Computed values

[r²SCAN+rVV10] Be2GeSe4 in I-4: ΔEf = -0.63 eV per atom
[r²SCAN] IrRhLu2 in No. 38: ΔEf = -0.86 eV per atom
[r²SCAN+rVV10] strontium hexaborate in No. 9: ΔEf = -2.69 eV per atom
[r²SCAN] CaLi6Br8 in No. 225: ΔEf = -1.83 eV per atom
[rev-vdW-DF2] InNO2Cl2 in No. 15: ΔEf = -0.82 eV per atom
[r²SCAN+rVV10] orthorhombic BaF2 in Pnma: ΔEf = -4.22 eV per atom [measured: BaF2 (Fm-3m): formation enthalpy = -286.9 kcal/mol (single crystal, 298 K)]
[r²SCAN] ordered MgNiGa1.5Al0.5 in No. 8: ΔEf = -0.35 eV per atom
[r²SCAN+rVV10] Sr2AcN2 in P-3m1: ΔEf = -0.97 eV per atom